Within r2SCAN ΔSCF on r2SCAN+rVV10 geometries, a surface Hf atom (bonded to 6 O, and to N of the adsorbate; 1.5 Å below the adsorbate-free surface's top heavy atom; one of 2 alike) beside intact adsorbed Al(NMe2)3 on hydroxylated (-111) face of monoclinic-phase HfO2 bearing 2.3 terminal and 2.3 bridging OH groups per square nanometer (adsorption density 0.76 nm⁻²) (remark: its lab check passed, but had no case like this; less sure for a transition metal in a compound) is found to have a Hf 4f7/2 initial-state shift vs. the substrate line of -0.01 eV.